Simulation summary

At the r2SCAN meta-GGA level, Ba₂Ga₃Al₅ (space group P4̄m2, No. 115) shows a shear modulus of 38.3 GPa, a Young's modulus of 93.2 GPa, a Poisson ratio of 0.22, a density of 4.47 g/cm³, a hydrostatic bulk modulus of 54.8 GPa and a universal anisotropy index of 0.05.
According to r2SCAN meta-GGA, ZrTiSb (space group I4/mmm, No. 139) has a shear modulus of 51.5 GPa, a Young's modulus of 135 GPa, a Poisson ratio of 0.31, a density of 6.99 g/cm³, a hydrostatic bulk modulus of 119 GPa and a universal anisotropy index of 1.1.
At the r2SCAN meta-GGA level, Mg₂Ni₃Ge (space group P6₃/mmc, No. 194) shows a shear modulus of 74.5 GPa, a Young's modulus of 188 GPa, a Poisson ratio of 0.26, a density of 6.15 g/cm³, a hydrostatic bulk modulus of 131 GPa and a universal anisotropy index of 0.25.
According to r²SCAN+rVV10, Sr₂AgSb (space group Fm3̄m, No. 225) has a shear modulus of 25.4 GPa, a Young's modulus of 62.5 GPa, a Poisson ratio of 0.23, a density of 5.49 g/cm³, a hydrostatic bulk modulus of 38.3 GPa and a universal anisotropy index of 0.09.